Calculated properties

Crystal	Space group	Case	lab value	Theory	Remark	Average electron effective mass [m_e]
Pb2TiSnO6	P4mm	-	-	revPBE	-	0.81
Sr$_{2}$ZrTiO$_{6}$	No. 123	-	-	mBJ	-	0.79
GeSiO4	P63	-	-	DFT (PBE)	-	0.55
ScGa$_{2}$AlO$_{6}$	No. 146	-	-	DFT (PBEsol)	-	0.37
TaNbO5	Pm	-1.5% uniaxial strain along [001]	-	DFT (PBE)	doubtful	0.69
NaBiSn2O6	P4mm	at 1.5 GPa	-	DFT (r2SCAN)	-	0.30
GeSi2O6	C222	+1% uniaxial strain along [100], other dimensions held	-	DFT (PBE)	-	0.54
K2TaNbO6	R3m	-2.25% biaxial strain in the (0001) plane, other dimensions held	-	rev-vdW-DF2	-	0.39
LiGaO$_{2}$	No. 123	ε_[001] = +1.6%, uniaxial	-	PBEsol+D3(BJ)	-	0.15
CdZnS2	Ima2	-4.5% biaxial strain in the (100) plane, other dimensions held	-	r²SCAN+rVV10	-	0.18
Hf4S7Se	P3m1	-0.75% biaxial strain in the (0001) plane	-	r²SCAN+rVV10	-	0.54
CuBF$_{4}$	No. 63	-	-	RPBE	-	0.79
SnZnO$_{2}$	No. 99	-	-	vdW-DF2	-	0.40
Cs$_{3}$BrI$_{2}$	No. 12	pressurized to 3 GPa	-	PBE+D3(BJ)	-	0.44
TiO$_{2}$	No. 137	pressurized to 4 GPa	TiO2 (anatase, I41/amd) at ambient pressure: electron mass 1 m_e (approximate)	DFT (PBE)	-	0.72
ordered In₀.₂₅Ga₀.₂₅Al₀.₅Sb	Pmm2, no. 25	at 1 GPa	-	DFT (PBE)	doubtful	0.03